TiWV2O8 in P2 (1 + 1 superlattice) was studied in WC (remark: doubtful: it includes the strain energy of another functional's geometry), where its formation energy equals -2.47 eV per atom.
CdMgZn₂S₄ in P4̄2m was studied in PBE, where its calculated electronic band gap equals 1.97 eV.
Y₄AlGaN₆ in P3̄m1 (2 + 2 superlattice) was studied in PBE, where its average volume per atom equals 12.9 Å3/atom.
An atomically thin sheet of GeBiSbS₄ was studied in rev-vdW-DF2, where its formation energy equals -0.32 eV per atom.